Calculated properties

crystal	case	method	remark	polar displacement parallel to a averaged over titanium sites [Å]	mean Ti polar displacement along the b axis [Å]	mean polar off-centring of titanium along the c axis [Å]
anatase TiO2 with 4 Ti replaced by V and 1 Ti vacancy per 16 f.u.	lowest in energy of the arrangements tried, cell shape and volume relaxed, space group C2, parent anatase cell axes with a ≤ b	DFT (PBEsol)	not checked against measurements; includes local shifts around the defects	0.004	0.004	0.000